First-principles data

compound; space group; theory; result; expt.
Li2B4O7; I41cd, #110; vdW-DF3-opt2; "isotropic shear modulus 44.5 GPa; isotropic Young's modulus 97.7 GPa; isotropic Poisson's ratio 0.0980; elastic constant C11 130 GPa; elastic constant C12 -4.8 GPa; elastic constant C13 23.9 GPa"; C11 = 135 GPa (single crystal, constant electric field), C12 = 3.57 GPa (tetragonal (4mm), single crystal), C13 = 30 GPa (single crystal)
delafossite PdCrO2; -; r2SCAN meta-GGA; "isotropic shear modulus 73.4 GPa; isotropic Young's modulus 195 GPa; isotropic Poisson's ratio 0.330; elastic constant C11 262 GPa; elastic constant C13 136 GPa; elastic constant C33 545 GPa"; -